r2SCAN run on sapphire (aluminium oxide), Zr-Si pair (Zr_Al–Si_Al), q = 0 (remark: such values missed their lab check, which had only other elements) finished: initial-state EB(defective) − EB(pristine) for Al 2p, averaged over 2 atoms 2.9 Å from the defect center = -0.02 eV, initial-state EB(defective) − EB(pristine) for Al 2p, averaged over 3 atoms 3.1 Å from the defect center = -0.35 eV
r2SCAN run on wurtzite AlN (space group P63mc), Re on Al's site, charge +4 (remark: such values missed their lab check, which had only other elements) finished: initial-state Al 2p core-level binding energy shift relative to the pristine crystal, averaged over 7 atoms at 3.2 Å from the defect center (lower value of 2 inequivalent site types at that distance) = 2.15 eV, initial-state Al 2p core-level binding energy shift relative to the pristine crystal, averaged over 5 atoms at 3.2 Å from the defect center (higher value of 2 inequivalent site types at that distance) = 2.20 eV